Computed values

r2SCAN gives BiIn$_2$Sr$_5$ (I4/mcm) a Sr-4d N(E$_F$) per eV per Sr atom of 0.34, an In-5s N(E$_F$) per eV per In atom of 0.012, an In-5p N(E$_F$) per eV per In atom of 0.56, a Bi-6s N(E$_F$) per eV per Bi atom of 0.005 and a Bi-6p N(E$_F$) per eV per Bi atom of 0.085. r2SCAN predicts that Ba3Pd4P4 (C2/m) has an interband contribution to ε$_2$ at 3 eV of 6.5 and an interband contribution to ε$_2$ at 5 eV of 6.8. r2SCAN+rVV10 gives AgInMnTe$_3$ (Cm) a Mn-projected spin moment magnitude from a calculation with spin-orbit coupling of 4.31 μ_B. r2SCAN+U+rVV10 shifted to the HSE06 gap gives I$_6$MnRb$_2$Sr (R-3) a photon energy hν at the 1 per micron onset of direct absorption of 4.45 eV, a theoretical absorption onset relative to the band gap of 0.10 eV, a photon energy hν at the 10 per micron onset of direct absorption of 4.65 eV, a direct-transition absorption coefficient α(589 nm) of 0.00 per μm and a η$_{max}$ of an ideal 0.5 μm thick solar cell (direct transitions only) of 0.0 %. r2SCAN predicts that AuCa$_6$Pd$_3$ (P2$_1$/m) has a bare plasma frequency ω$_{pl}$ of 2.15 eV, a Fermi velocity v$_F$ (rms) of 2.98 ×10⁵ m/s, a ρ$_0$ × λ of 35.1 ×10⁻¹⁶ Ω m², a smallest principal plasma frequency of 1.96 eV, a maximum plasma frequency of 2.26 eV and a resistivity–mean free path product along the best axis of 32.1 ×10⁻¹⁶ Ω m². r2SCAN gives AlFeNiZr (F-43m) (remark: metallic, and in good metals electrons carry most of the heat) a ratio of bulk modulus to shear modulus of 1.92, a longitudinal sound velocity of 5.98 km/s, a transverse elastic wave velocity v$_t$ of 3.32 km/s, a v$_m$ of 3.70 km/s, a Debye temperature θ$_D$ of 454 K and a κ$_{ph}$,min of 1.2 W/(m K). r2SCAN predicts that CuHf$_4$P$_2$Pd (Pm) has a ħω_p (intraband, unscreened) of 3.22 eV, a lowest principal unscreened plasma frequency of 2.10 eV, a lowest plasmon energy of 18.34 eV, a solar absorptance of an opaque sample of 49 %, a daylight transmittance of a 10 nm film of 34 % and a spectral extent of optical hyperbolicity of 0.00 eV. In experiments on CoSi2 (Fm-3m), the Young's modulus is 160 GPa and the bulk modulus is 158 GPa (298 K, 660 Å film on Si(100), from fitted C11 and C12, Brillouin scattering). In experiments on CoSi2 (cubic, Fm-3m), the density is 4.95 g/cm³. r2SCAN gives cobalt disilicide (CoSi$_2$) (Cmce) a shear modulus G of 119 GPa, a Young's modulus of 297 GPa, a Poisson's ratio ν of 0.25, a crystallographic density D$_x$ of 5.21 g/cm^3, a bulk modulus of 198 GPa and an elastic anisotropy index Aᵁ of 0.07. r2SCAN+rVV10 predicts that α-SnS (Pnma) has a tin 5s occupation number per atom of 1.8, a band center ε_5s − E$_{VBM}$ of occupied Sn states of -5.95 eV, a tin 5p occupation number per atom of 1.8, a sulfur 3p occupation number per atom of 4.6 and a band center ε_3p − E$_{VBM}$ of occupied S states of -3.47 eV. r2SCAN gives La$_3$Ni$_3$Zn (Cmcm) a lanthanum 5d occupation number per atom of 2.5, a centroid of the occupied La 5d PDOS (E$_F$ = 0) of -1.98 eV, a lanthanum 4f occupation number per atom of 0.2, a centroid of the occupied La 4f PDOS (E$_F$ = 0) of -1.58 eV, a nickel 3d occupation number per atom of 8.9 and a centroid of the occupied Ni 3d PDOS (E$_F$ = 0) of -1.86 eV. r2SCAN predicts that KLaPdO3 (C2/m) has a potassium 3p occupation number per atom of 5.9, a band center ε_3p − E$_{VBM}$ of occupied K states of -13.14 eV, a lanthanum 5d occupation number per atom of 1.2, a band center ε_5d − E$_{VBM}$ of occupied La states of -3.15 eV, a lanthanum 4f occupation number per atom of 0.2 and a band center ε_4f − E$_{VBM}$ of occupied La states of -2.11 eV. Experimentally, SiO2 (hexagonal, P3121) has a band gap of 8.9 eV (direct). HSE06 predicts that silicon dioxide (SiO$_2$) (Cmc2$_1$) has a theoretical E$_{gap}$ of 7.6 eV.